Calculated properties

[DFT (r2SCAN)] Ti₅B₄C₃ (No. 166): phonon-limited resistivity at 300 K along the best direction in r2SCAN = 10.05 μΩ cm
[DFT (r2SCAN)] Ti6HgB8C (R3m): phonon-limited resistivity at 300 K along the best direction in r2SCAN = 8.68 μΩ cm, ratio of the highest to the lowest resistivity by direction in r2SCAN = 6.44, phonon-limited resistivity at 77 K by Ziman's formula in r2SCAN = 1.25 μΩ cm, rise of the phonon-limited resistivity with temperature at 300 K in r2SCAN = 0.432 % per K, Drude lifetime of the electrons at 300 K in r2SCAN = 39.9 fs, plasma energy in r2SCAN = 3.19 eV